MoVSi₂Ge₂ in Aem2 was studied in DFT (PBEsol), where its calculated bandgap energy equals 0.00 eV.

SnIrSc in P6̄2m was studied in hybrid DFT (HSE06), where its calculated bandgap energy equals 0.00 eV.

InSb₃Se₆ (010) in P2₁/m (slab thickness = 8.2 Å) was studied in HSEsol, where its calculated bandgap energy equals 1.62 eV.

A (110) film of ScPtGaAl (about 12 Å thick (on the ordered crystal's own axes), with Lu for the outermost Sc) was studied in DFT (r2SCAN), where its calculated bandgap energy equals 0.00 eV.

Within HISS, the (100) surface of ZnAl in P4/nmm (12.7 Å film) is found to have a calculated bandgap energy of 0.00 eV.

Ir₂HfMg (110) in P4/mmm (slab thickness = 6.8 Å) was studied in DFT (PBEsol), where its calculated bandgap energy equals 0.00 eV.

The (010) surface of Mg2Cd3S2Se3 in Cm (6.3 Å film) was studied in hybrid DFT (HSE06), where its calculated bandgap energy equals 3.00 eV.

CaRb₂Cl₂I₂ (100) in I4/mmm (slab thickness = 13.3 Å) was studied in hybrid DFT (HSE06), where its calculated bandgap energy equals 4.64 eV.